{"formula": "low-cristobalite SiO2 (101) facet terminated by single silanols at 4.9/nm²", "case": "I atom (bonded to In; accepting an H bond from O; one of 3 alike) of intact adsorbed InI3, surface coverage 0.61 nm⁻²", "xc": "r²SCAN+rVV10", "internuclear distance of the iodine-indium bond [angstrom]": 2.69, "H···A hydrogen-bond length (accepted from O) [angstrom]": 2.70, "z − z(top heavy atom of the adsorbate-free surface) [angstrom]": 2.8}